Relaxed structures from a DFT study of an O vacancy near the interface of amorphous HfO2 on monolayer MoS2

They can include metastable forms and reference structures, such as a clean host or a free molecule. Learned potentials proposed many of the starting structures, and made any amorphous part.

A reaction's end (H10Hf46Mo16O95S32), relaxed in r2SCAN+rVV10:
199
Lattice="12.6898 0 0 0 10.9897 0 0 0 19.6023" pbc="T T T"
S 7.519 1.457 1.338
S 1.233 1.453 1.502
S 4.395 1.467 1.514
S 2.806 4.189 1.527
S 5.998 4.186 1.516
S 9.165 4.174 1.541
S 12.33 4.171 1.522
S 1.239 6.923 1.489
S 10.753 6.904 1.479
S 4.389 6.963 1.507
S 7.586 6.968 1.487
S 2.836 9.709 1.485
S 5.999 9.734 1.525
S 12.368 9.688 1.469
S 9.192 9.77 1.528
S 10.73 1.426 1.574
Mo 6.001 6.058 3.046
Mo 10.82 8.735 3.022
Mo 1.256 8.763 3.031
Mo 7.584 8.791 3.041
Mo 2.808 0.538 3.064
Mo 12.385 0.487 3.066
Mo 6.042 0.6 3.063
Mo 8.963 0.665 3.067
Mo 7.565 3.18 3.06
Mo 1.228 3.274 3.089
Mo 4.399 3.291 3.071
Mo 10.752 3.277 3.104
Mo 2.824 6.027 3.062
Mo 9.149 6.047 3.058
Mo 12.337 6.015 3.056
Mo 4.401 8.796 3.056
S 9.193 9.719 4.53
S 1.225 1.431 4.629
S 10.707 1.399 4.636
S 4.405 1.457 4.62
S 2.834 4.207 4.638
S 6.008 4.211 4.598
S 9.133 4.198 4.633
S 12.335 4.208 4.64
S 1.247 6.94 4.607
S 10.743 6.937 4.604
S 4.42 6.959 4.607
S 7.578 6.978 4.602
S 12.376 9.647 4.58
S 2.824 9.686 4.611
S 6.007 9.715 4.614
S 7.5 1.49 4.775
H 8.973 10.137 6.638
H 11.437 7.481 6.761
H 8.937 3.398 7.089
O 2.507 2.092 7.239
O 12.212 7.567 7.339
O 11.93 10.732 7.28
Hf 10.695 1.223 7.441
O 12.026 2.621 7.375
H 6.293 5.453 7.356
O 9.167 10.744 7.369
O 1.601 4.791 7.605
O 6.697 6.314 7.555
O 3.65 6.635 7.667
O 5.338 3.891 7.807
O 4.322 9.825 7.827
O 8.915 2.869 7.91
O 1.92 9.817 7.974
Hf 3.116 0.56 8.303
O 5.184 1.116 8.281
Hf 1.023 2.885 8.313
Hf 3.599 4.733 8.257
O 11.05 5.056 8.314
Hf 12.669 9.335 8.376
Hf 0.134 5.877 8.528
O 7.575 8.977 8.511
Hf 6.608 2.611 8.635
Hf 3.262 8.257 8.625
Hf 5.999 10.228 8.835
O 1.317 7.546 9.088
Hf 7.219 7.034 9.245
O 7.512 0.68 9.27
O 1.05 1.15 9.291
O 10.423 0.771 9.393
O 9.141 6.474 9.393
O 10.739 8.87 9.419
Hf 9.127 10.073 9.39
Hf 9.631 4.442 9.529
O 2.998 3.212 9.595
O 7.494 4.448 9.568
O 5.309 8.097 9.577
O 0.609 4.294 9.881
O 3.725 5.556 10.172
O 3.167 0.205 10.32
O 0.462 9.737 10.349
O 12.222 6.574 10.447
O 5.99 2.559 10.53
O 11.122 3.222 10.515
O 3.073 8.33 10.772
O 5.793 10.577 10.782
Hf 10.242 7.373 10.926
O 8.478 8.542 10.882
O 8.551 2.667 11.026
O 6.527 6.235 11.114
Hf 1.17 0.544 11.16
Hf 0.896 7.983 11.171
Hf 10.307 1.607 11.26
O 10.259 5.356 11.339
Hf 4.651 6.994 11.26
O 8.905 10.939 11.34
Hf 7.122 1.062 11.414
Hf 2.988 4.004 11.433
Hf 6.905 4.173 11.554
Hf 12.21 4.695 11.566
Hf 4.038 10.195 11.832
O 1.527 5.418 11.987
O 1.824 2.302 12.094
O 11.67 8.32 12.111
O 12.032 0.788 12.158
O 4.928 4.211 12.295
O 5.217 8.605 12.519
O 2.07 10.263 12.498
Hf 8.271 9.296 12.775
O 9.335 7.393 13.04
O 4.518 0.603 13.082
O 6.884 2.423 13.091
O 8.266 4.657 13.081
O 3.781 6.498 13.091
O 1.546 7.895 13.07
O 7.128 10.872 13.186
O 9.82 1.764 13.295
O 12.308 3.535 13.296
O 12.179 6.123 13.549
O 9.934 9.816 13.622
O 2.799 4.035 13.697
Hf 1.795 6.09 13.957
Hf 11.177 0.402 14.077
Hf 1.343 2.601 14.1
Hf 11.139 8.005 14.054
O 6.099 5.953 14.17
Hf 8.514 2.977 14.326
Hf 4.992 7.694 14.322
Hf 5.898 0.899 14.445
Hf 4.666 4.494 14.403
Hf 8.13 6.292 14.425
O 7.213 8.313 14.416
Hf 1.617 9.51 14.372
O 12.312 9.714 14.424
O 1.772 0.587 14.691
O 3.508 8.99 14.912
Hf 11.57 4.729 14.969
O 4.775 2.53 15.112
O 0.913 4.548 15.244
O 10.199 6.244 15.201
O 12.42 1.729 15.301
O 3.457 5.944 15.423
O 0.929 7.482 15.415
O 7.938 4.55 15.543
O 7.525 1.744 15.613
O 10.247 3.276 15.556
O 5.661 10.29 15.663
O 10.175 0.5 15.787
O 10.397 8.601 16.012
O 2.197 2.65 16.136
O 5.266 7.717 16.348
O 5.334 4.569 16.538
O 7.949 6.939 16.491
Hf 7.036 8.8 16.552
O 1.688 9.762 16.604
Hf 1.23 0.807 16.687
Hf 3.963 9.656 16.855
Hf 11.068 1.999 17.002
O 11.862 5.178 16.97
Hf 4.194 2.522 17.065
O 8.115 10.374 17.121
Hf 1.225 4.18 17.232
Hf 10.427 6.87 17.246
O 3.28 0.614 17.297
Hf 1.133 7.87 17.326
Hf 10.216 10.151 17.35
O 12.071 0.096 17.434
Hf 7.276 5.038 17.36
Hf 3.949 6.077 17.413
Hf 7.641 1.437 17.615
O 0.215 2.535 17.801
O 1.818 6.039 17.761
O 3.204 8.043 17.82
O 5.704 1.593 17.888
O 3.236 4.085 17.956
O 12.004 7.816 18.022
O 7.877 3.336 18.052
O 5.684 9.365 18.11
O 9.688 1.128 18.176
O 9.12 5.667 18.332
O 9.403 8.427 18.335
H 10.855 3.709 18.501
O 5.77 6.049 18.509
H 10.294 3.254 18.734
H 5.886 9.876 18.91
H 9.371 5.085 19.069
H 5.928 6.583 19.3
H 9.236 8.37 19.286

A reaction's end (H10Hf46Mo16O95S32), relaxed in r2SCAN+rVV10:
199
Lattice="12.6898 0 0 0 10.9897 0 0 0 19.6023" pbc="T T T"
S 10.859 1.396 1.426
S 7.591 1.359 1.493
S 6.012 4.109 1.509
S 9.221 4.107 1.513
S 12.369 4.129 1.527
S 1.287 6.9 1.493
S 4.412 6.894 1.535
S 7.608 6.857 1.468
S 10.789 6.874 1.478
S 12.378 9.647 1.49
S 2.856 9.657 1.515
S 9.167 9.686 1.531
S 1.255 1.38 1.554
S 4.452 1.377 1.556
S 2.844 4.133 1.554
S 6.002 9.644 1.554
Mo 9.3 0.592 3.047
Mo 7.608 3.2 3.045
Mo 9.191 5.969 3.038
Mo 10.788 8.71 3.02
Mo 2.864 0.48 3.104
Mo 5.995 0.46 3.103
Mo 12.337 0.473 3.082
Mo 10.78 3.134 3.071
Mo 1.261 3.219 3.099
Mo 4.438 3.205 3.095
Mo 2.844 5.973 3.082
Mo 6.042 5.958 3.055
Mo 12.395 6.006 3.052
Mo 7.557 8.643 3.052
Mo 1.272 8.718 3.055
Mo 4.42 8.718 3.087
S 9.174 9.648 4.528
S 1.241 1.376 4.636
S 7.611 1.388 4.631
S 6.051 4.13 4.617
S 9.19 4.138 4.61
S 12.346 4.162 4.609
S 1.276 6.901 4.631
S 4.452 6.871 4.621
S 7.622 6.853 4.618
S 10.766 6.892 4.579
S 2.837 9.623 4.646
S 6.026 9.61 4.642
S 12.359 9.598 4.589
S 4.445 1.392 4.675
S 10.787 1.384 4.716
S 2.862 4.147 4.651
H 8.973 10.176 6.628
H 11.396 7.509 6.749
H 8.905 3.427 7.08
O 2.467 2.12 7.232
O 12.167 7.594 7.332
O 11.903 10.772 7.293
O 11.987 2.672 7.397
H 6.245 5.487 7.353
O 9.133 10.795 7.359
Hf 10.674 1.262 7.472
O 1.56 4.827 7.599
O 6.628 6.355 7.559
O 3.606 6.678 7.651
O 5.292 3.927 7.795
O 4.275 9.858 7.82
O 8.87 2.898 7.9
O 1.875 9.844 7.974
Hf 3.558 4.779 8.243
Hf 3.067 0.587 8.298
O 5.135 1.152 8.273
Hf 0.996 2.921 8.313
O 10.999 5.093 8.31
Hf 12.625 9.36 8.373
Hf 0.086 5.908 8.518
O 7.522 9.023 8.489
Hf 6.558 2.649 8.633
Hf 3.218 8.289 8.623
Hf 5.947 10.27 8.829
O 1.274 7.572 9.084
Hf 7.165 7.09 9.236
O 7.463 0.722 9.258
O 1.013 1.184 9.288
O 10.383 0.795 9.412
O 9.081 6.505 9.38
O 10.682 8.904 9.402
Hf 9.073 10.115 9.381
Hf 9.578 4.477 9.522
O 2.954 3.256 9.585
O 7.444 4.468 9.559
O 5.258 8.14 9.577
O 0.566 4.329 9.881
O 3.669 5.604 10.157
O 3.123 0.237 10.316
O 0.415 9.767 10.344
O 12.167 6.61 10.43
O 5.931 2.595 10.524
O 11.069 3.258 10.513
O 3.025 8.362 10.776
O 5.744 10.617 10.777
Hf 10.182 7.412 10.902
O 8.415 8.583 10.858
O 8.497 2.7 11.03
O 6.479 6.27 11.099
Hf 1.126 0.578 11.157
Hf 0.847 8.009 11.163
Hf 10.252 1.644 11.264
O 10.208 5.395 11.326
Hf 4.604 7.024 11.263
O 8.841 10.978 11.33
Hf 7.065 1.102 11.412
Hf 2.923 4.052 11.419
Hf 6.844 4.21 11.542
Hf 12.156 4.737 11.554
Hf 3.99 10.219 11.825
O 1.471 5.476 11.979
O 1.767 2.348 12.088
O 11.613 8.353 12.09
O 11.986 0.825 12.153
O 4.862 4.263 12.278
O 5.199 8.642 12.505
O 2.021 10.298 12.491
Hf 8.202 9.334 12.757
O 9.264 7.432 13.003
O 4.462 0.624 13.082
O 6.818 2.466 13.085
O 8.213 4.692 13.057
O 3.728 6.557 13.092
O 1.483 7.939 13.065
O 7.075 10.917 13.184
O 9.774 1.796 13.3
O 12.255 3.585 13.29
O 12.121 6.175 13.548
O 9.884 9.863 13.564
O 2.735 4.086 13.695
Hf 1.748 6.142 13.957
Hf 11.053 8.048 14.018
Hf 11.134 0.428 14.063
Hf 1.283 2.651 14.093
O 6.04 5.99 14.149
Hf 8.455 3.014 14.305
Hf 4.966 7.749 14.32
Hf 5.835 0.929 14.447
Hf 4.607 4.537 14.398
Hf 8.067 6.321 14.399
O 7.176 8.341 14.423
Hf 1.564 9.545 14.366
O 12.248 9.729 14.433
O 1.702 0.634 14.663
O 3.469 9.043 14.883
Hf 11.511 4.783 14.956
O 4.703 2.565 15.099
O 0.849 4.601 15.247
O 10.117 6.274 15.153
O 12.365 1.766 15.287
O 3.401 5.993 15.418
O 0.909 7.532 15.419
O 7.864 4.57 15.515
O 7.474 1.776 15.592
O 10.194 3.322 15.557
O 5.653 10.309 15.658
O 10.15 0.494 15.786
O 10.188 8.639 15.929
O 2.116 2.7 16.165
O 5.235 7.756 16.342
O 5.277 4.593 16.514
O 7.909 6.926 16.479
Hf 7.044 8.82 16.584
O 1.624 9.811 16.578
Hf 1.177 0.852 16.652
Hf 3.941 9.69 16.825
O 11.792 5.348 16.939
Hf 10.991 2.015 16.983
Hf 4.132 2.597 17.057
O 8.094 10.429 17.093
O 3.27 0.626 17.162
Hf 1.138 4.275 17.235
Hf 10.3 6.91 17.181
Hf 7.216 5.042 17.344
Hf 1.022 7.953 17.321
Hf 10.211 10.13 17.334
O 12.038 0.158 17.431
Hf 3.878 6.162 17.401
Hf 7.584 1.455 17.578
O 0.071 2.67 17.791
O 1.704 6.135 17.792
O 3.125 8.106 17.796
O 5.647 1.674 17.886
O 3.163 4.224 17.892
O 11.809 8.106 17.876
O 7.845 3.35 18.028
O 5.659 9.416 18.1
O 9.631 1.176 18.166
O 9.102 5.63 18.29
O 9.175 8.433 18.264
O 5.71 6.064 18.488
H 9.4 4.97 18.938
H 3.023 1.765 19.032
H 5.821 9.789 18.983
H 2.888 2.497 19.14
H 9.058 8.382 19.224
H 5.857 6.531 19.323

A reaction's end (H10Hf46Mo16O95S32), relaxed in r2SCAN+rVV10:
199
Lattice="12.6898 0 0 0 10.9897 0 0 0 19.6023" pbc="T T T"
S 12.297 9.585 1.45
S 4.307 1.319 1.545
S 7.493 1.304 1.537
S 5.902 4.032 1.535
S 1.14 6.798 1.53
S 4.289 6.812 1.524
S 7.496 6.802 1.535
S 2.739 9.573 1.518
S 5.904 9.582 1.535
S 1.127 1.322 1.564
S 10.661 1.322 1.615
S 2.731 4.043 1.557
S 9.107 4.021 1.559
S 12.204 4.018 1.629
S 10.639 6.811 1.57
S 9.057 9.569 1.569
Mo 12.25 0.329 3.111
Mo 2.728 0.397 3.098
Mo 5.89 0.387 3.101
Mo 9.049 0.394 3.128
Mo 4.311 3.142 3.105
Mo 7.508 3.148 3.104
Mo 1.166 3.159 3.143
Mo 9.029 5.829 3.107
Mo 2.726 5.879 3.086
Mo 5.89 5.883 3.069
Mo 12.248 5.892 3.104
Mo 1.141 8.646 3.06
Mo 7.431 8.625 3.086
Mo 4.335 8.659 3.079
Mo 10.768 8.722 3.071
Mo 10.64 3.145 3.183
S 5.901 4.068 4.64
S 1.161 6.816 4.631
S 4.319 6.812 4.623
S 7.461 6.803 4.628
S 10.636 6.846 4.615
S 2.735 9.541 4.632
S 9.068 9.491 4.609
S 1.133 1.288 4.656
S 4.311 1.308 4.657
S 7.461 1.314 4.674
S 10.646 1.285 4.702
S 2.767 4.082 4.679
S 9.048 4.059 4.72
S 12.258 4.095 4.692
S 12.318 9.525 4.676
S 5.897 9.557 4.67
H 11.442 7.482 6.748
H 8.975 10.141 6.651
H 8.952 3.398 7.08
O 2.532 2.119 7.223
O 12.21 7.577 7.334
O 11.945 10.759 7.295
O 12.038 2.63 7.366
H 6.311 5.456 7.375
O 9.186 10.756 7.372
Hf 10.702 1.239 7.464
O 1.623 4.812 7.592
O 6.711 6.32 7.57
O 3.674 6.652 7.671
O 5.369 3.908 7.813
O 4.348 9.851 7.81
O 8.925 2.87 7.904
O 1.941 9.844 7.959
Hf 3.624 4.746 8.247
Hf 3.142 0.585 8.284
O 5.219 1.135 8.268
Hf 1.041 2.905 8.291
O 11.072 5.069 8.293
Hf 0.001 9.348 8.356
Hf 0.155 5.896 8.511
O 7.606 8.993 8.506
Hf 6.637 2.627 8.642
Hf 3.282 8.286 8.603
Hf 6.026 10.243 8.822
O 1.337 7.569 9.067
Hf 7.254 7.055 9.243
O 7.541 0.693 9.274
O 1.081 1.175 9.274
O 10.444 0.776 9.406
O 9.175 6.494 9.388
O 10.767 8.882 9.42
Hf 9.155 10.08 9.396
Hf 9.663 4.462 9.516
O 3.021 3.228 9.585
O 7.529 4.461 9.565
O 5.342 8.129 9.557
O 0.622 4.309 9.854
O 3.764 5.562 10.165
O 3.198 0.226 10.3
O 0.487 9.762 10.327
O 12.256 6.591 10.439
O 6.019 2.573 10.53
O 11.146 3.235 10.496
O 3.099 8.354 10.742
O 5.822 10.591 10.771
Hf 10.277 7.385 10.928
O 8.508 8.551 10.884
O 8.575 2.679 11.028
Hf 1.199 0.567 11.138
O 6.555 6.253 11.102
Hf 0.924 8.013 11.149
Hf 4.682 7.022 11.228
Hf 10.334 1.627 11.257
O 10.291 5.366 11.325
O 8.937 10.948 11.347
Hf 7.151 1.072 11.41
Hf 3.043 4.012 11.427
Hf 6.945 4.192 11.548
Hf 12.245 4.705 11.547
Hf 4.069 10.214 11.813
O 1.563 5.401 11.977
O 12.061 0.806 12.143
O 1.861 2.317 12.079
O 11.707 8.344 12.104
O 4.978 4.208 12.289
O 5.23 8.618 12.514
O 2.1 10.282 12.473
Hf 8.312 9.309 12.777
O 3.812 6.496 13.036
O 9.382 7.406 13.04
O 1.597 7.91 13.038
O 4.548 0.628 13.062
O 6.913 2.439 13.089
O 8.311 4.677 13.075
O 7.155 10.88 13.179
O 9.844 1.774 13.288
O 12.334 3.535 13.27
O 12.215 6.133 13.513
O 9.967 9.818 13.649
O 2.855 4.037 13.692
Hf 1.837 6.103 13.927
Hf 11.211 0.416 14.059
Hf 1.384 2.617 14.079
O 6.149 5.964 14.142
Hf 11.206 8.018 14.054
Hf 8.547 3.001 14.308
Hf 5 7.677 14.303
Hf 1.661 9.534 14.344
Hf 5.924 0.918 14.427
Hf 4.722 4.497 14.385
Hf 8.176 6.316 14.429
O 7.248 8.328 14.409
O 12.362 9.748 14.387
O 1.82 0.612 14.672
Hf 11.608 4.738 14.931
O 3.55 9.011 14.902
O 4.814 2.541 15.121
O 0.954 4.566 15.2
O 10.253 6.269 15.197
O 12.455 1.737 15.275
O 3.546 6.001 15.36
O 0.931 7.526 15.364
O 10.275 3.288 15.524
O 7.978 4.573 15.54
O 7.562 1.755 15.597
O 5.701 10.321 15.659
O 10.21 0.516 15.776
O 10.545 8.611 16.049
O 2.232 2.664 16.127
O 5.305 7.722 16.332
O 5.384 4.598 16.517
O 7.998 6.978 16.505
Hf 7.056 8.82 16.527
O 1.732 9.795 16.572
Hf 1.262 0.828 16.671
Hf 4 9.693 16.846
O 11.895 5.124 16.933
Hf 11.1 2.024 16.959
Hf 4.234 2.539 17.073
O 8.173 10.361 17.149
Hf 1.265 4.19 17.206
O 3.312 0.64 17.299
Hf 10.534 6.853 17.258
Hf 1.202 7.906 17.28
Hf 10.263 10.169 17.343
O 12.108 0.103 17.416
Hf 7.329 5.058 17.363
Hf 4.021 6.11 17.371
Hf 7.682 1.452 17.575
O 1.92 6.077 17.564
O 0.226 2.537 17.775
O 3.254 8.085 17.819
O 5.751 1.611 17.897
O 3.281 4.111 17.945
O 7.886 3.345 18.056
O 12.145 7.663 18.076
O 5.72 9.402 18.086
O 9.729 1.209 18.158
O 9.22 5.613 18.299
O 9.596 8.428 18.378
O 5.821 6.057 18.508
H 5.901 9.821 18.942
H 9.493 4.959 18.962
H 0.912 5.111 19.138
H 0.485 4.493 19.254
H 5.974 6.51 19.349
H 9.436 8.364 19.331

A reaction's end (H10Hf46Mo16O95S32), relaxed in r2SCAN+rVV10:
199
Lattice="12.6898 0 0 0 10.9897 0 0 0 19.6023" pbc="T T T"
S 7.548 1.476 1.351
S 4.425 1.491 1.541
S 6.029 4.206 1.535
S 9.215 4.183 1.545
S 1.28 6.944 1.516
S 10.794 6.919 1.491
S 4.425 6.989 1.535
S 7.62 6.983 1.494
S 2.88 9.732 1.522
S 12.408 9.71 1.494
S 6.032 9.754 1.538
S 9.235 9.787 1.534
S 10.772 1.446 1.592
S 1.271 1.509 1.563
S 2.841 4.215 1.565
S 12.371 4.189 1.551
Mo 7.624 8.81 3.047
Mo 10.858 8.751 3.036
Mo 12.421 0.51 3.094
Mo 2.845 0.564 3.101
Mo 6.077 0.62 3.08
Mo 8.997 0.682 3.076
Mo 7.605 3.206 3.07
Mo 1.264 3.309 3.14
Mo 4.438 3.314 3.101
Mo 10.789 3.296 3.125
Mo 12.373 6.036 3.08
Mo 2.864 6.052 3.095
Mo 6.039 6.078 3.063
Mo 9.186 6.059 3.063
Mo 1.294 8.785 3.057
Mo 4.445 8.819 3.085
S 9.231 9.737 4.536
S 4.448 1.479 4.648
S 6.054 4.233 4.617
S 9.169 4.219 4.646
S 1.281 6.964 4.635
S 4.467 6.982 4.633
S 7.621 6.999 4.611
S 10.77 6.956 4.615
S 2.863 9.707 4.641
S 6.056 9.735 4.633
S 12.409 9.664 4.601
S 10.734 1.413 4.652
S 1.256 1.454 4.667
S 2.882 4.236 4.679
S 12.359 4.236 4.675
S 7.538 1.512 4.783
H 8.973 10.123 6.64
H 11.43 7.464 6.761
H 8.929 3.38 7.09
O 2.514 2.088 7.253
O 12.203 7.55 7.343
O 11.915 10.716 7.287
Hf 10.684 1.211 7.446
O 12.018 2.605 7.385
H 6.286 5.432 7.351
O 9.153 10.732 7.373
O 6.694 6.291 7.548
O 1.588 4.772 7.608
O 3.643 6.609 7.668
O 5.331 3.868 7.807
O 4.314 9.803 7.827
O 8.908 2.851 7.911
O 1.911 9.797 7.972
Hf 3.109 0.54 8.305
O 5.177 1.094 8.282
Hf 1.016 2.867 8.322
Hf 3.589 4.705 8.253
O 11.039 5.039 8.311
Hf 12.66 9.319 8.374
Hf 0.123 5.858 8.528
O 7.569 8.955 8.511
Hf 6.6 2.59 8.636
Hf 3.253 8.234 8.62
Hf 5.992 10.206 8.832
O 1.309 7.526 9.089
Hf 7.21 7.012 9.24
O 7.503 0.659 9.272
O 1.042 1.125 9.287
O 10.412 0.753 9.397
O 9.132 6.456 9.393
O 10.729 8.85 9.421
Hf 9.119 10.053 9.392
Hf 9.622 4.425 9.526
O 2.985 3.191 9.602
O 7.486 4.427 9.567
O 5.302 8.072 9.571
O 0.593 4.274 9.88
O 3.718 5.53 10.171
O 3.16 0.187 10.32
O 0.451 9.718 10.347
O 12.214 6.554 10.448
O 5.979 2.538 10.53
O 11.11 3.203 10.515
O 3.066 8.309 10.768
O 5.784 10.554 10.78
Hf 10.232 7.352 10.927
O 8.468 8.52 10.882
O 8.537 2.646 11.029
O 6.518 6.212 11.112
Hf 1.159 0.525 11.158
Hf 0.887 7.965 11.168
Hf 10.294 1.589 11.261
O 10.248 5.335 11.337
Hf 4.643 6.97 11.253
O 8.894 10.917 11.342
Hf 7.111 1.039 11.414
Hf 2.984 3.98 11.438
Hf 6.898 4.152 11.553
Hf 12.199 4.674 11.567
Hf 4.029 10.171 11.829
O 1.519 5.387 11.988
O 1.813 2.28 12.097
O 11.661 8.299 12.113
O 12.018 0.765 12.157
O 4.922 4.185 12.299
O 5.215 8.581 12.512
O 2.058 10.239 12.488
Hf 8.256 9.271 12.773
O 9.325 7.368 13.039
O 4.508 0.578 13.082
O 6.871 2.399 13.094
O 8.255 4.636 13.085
O 3.776 6.469 13.085
O 1.54 7.868 13.064
O 7.118 10.851 13.188
O 9.804 1.744 13.295
O 12.297 3.509 13.297
O 12.164 6.095 13.536
O 9.92 9.787 13.623
O 2.789 4.008 13.706
Hf 1.786 6.064 13.954
Hf 11.158 0.376 14.072
Hf 1.33 2.573 14.104
Hf 11.131 7.984 14.053
O 6.093 5.929 14.171
Hf 8.496 2.956 14.328
Hf 4.989 7.669 14.312
Hf 5.887 0.88 14.444
Hf 4.656 4.474 14.402
Hf 8.123 6.271 14.431
O 7.208 8.289 14.417
Hf 1.605 9.491 14.361
O 12.301 9.693 14.418
O 1.762 0.566 14.684
O 3.502 8.965 14.886
Hf 11.562 4.711 14.961
O 4.758 2.511 15.111
O 0.901 4.521 15.248
O 10.195 6.231 15.203
O 12.404 1.691 15.295
O 3.447 5.93 15.418
O 0.895 7.448 15.402
O 10.232 3.261 15.543
O 7.923 4.531 15.55
O 7.503 1.732 15.625
O 5.664 10.264 15.655
O 10.134 0.48 15.774
O 10.385 8.587 16.021
O 2.158 2.614 16.16
O 5.257 7.705 16.341
O 5.316 4.55 16.54
O 7.939 6.925 16.502
Hf 7.022 8.787 16.554
O 1.679 9.728 16.569
Hf 1.212 0.768 16.692
Hf 3.958 9.618 16.828
Hf 11.04 1.977 16.971
O 11.844 5.141 16.968
Hf 4.18 2.5 17.062
O 3.304 0.578 17.237
Hf 1.184 4.151 17.244
O 8.091 10.364 17.161
Hf 10.429 6.841 17.251
Hf 1.123 7.84 17.308
Hf 10.179 10.131 17.344
O 12.023 0.063 17.401
Hf 7.259 5.033 17.365
Hf 3.926 6.042 17.412
Hf 7.624 1.442 17.632
O 0.149 2.517 17.813
O 1.797 6.01 17.753
O 3.186 8.016 17.81
O 5.685 1.586 17.908
O 3.212 4.059 17.955
O 12.008 7.779 18.028
O 7.841 3.337 18.071
O 5.665 9.338 18.111
O 9.677 1.17 18.171
O 9.149 5.596 18.308
O 9.407 8.393 18.346
O 5.745 6.037 18.511
H 1.722 0.046 18.903
H 5.872 9.89 18.881
H 0.972 10.956 18.878
H 9.424 4.949 18.979
H 5.884 6.575 19.303
H 9.241 8.342 19.297
